Computed values

r2SCAN meta-GGA gives MnNiF₄ (I4₁md, #109) a calculated band gap of 2.00 eV. HSE06 hybrid DFT gives NiRbO₂ (Cmcm, #63) a calculated band gap of 2.92 eV. r2SCAN meta-GGA predicts that OsRe₂C (P6̄m2, #187) has a calculated band gap of 0.00 eV. HSE06 hybrid DFT gives LuCsS₂ (P6₃/mmc, #194) a calculated band gap of 3.04 eV. r²SCAN+U predicts that Li5Ni8Al5O18 (C2/m) has a calculated band gap of 3.61 eV. DD-r²SCANH with spin-orbit coupling gives NaBiCd2Se4 (P-3m1) a calculated band gap of 1.45 eV. r2SCAN meta-GGA predicts that ZnCu₂O₄ (P2/c, #13) has a calculated band gap of 0.21 eV. HSE06 hybrid DFT predicts that Li2ZrS3 (C2/m) has a calculated band gap of 2.24 eV. HSE06 hybrid DFT gives InAuCs₂Cl₆ (I4/mmm, #139) a calculated band gap of 1.98 eV. HSE06 hybrid DFT gives MnS₂O₇ (C2, #5) a calculated band gap of 6.23 eV. HSE06 with spin-orbit coupling gives AuLiS (Cmcm, #63) a calculated band gap of 2.39 eV. HSE06 hybrid DFT predicts that ZrSeS2 (Pm) has a calculated band gap of 1.32 eV. HSE06 hybrid DFT gives Hg₃IBr₅ (Cc, #9) a calculated band gap of 3.02 eV. HSE06 hybrid DFT gives LiLa2NbO6 (P21/c) a calculated band gap of 5.16 eV. HSE06 hybrid DFT gives PtK₂P₂ (Cmcm, #63) a calculated band gap of 0.00 eV. HSE06 hybrid DFT predicts that Ba₂OTe (P4/nmm, #129) has a calculated band gap of 2.61 eV. As measured, it has an optical gap of 3.0 eV (approximate value).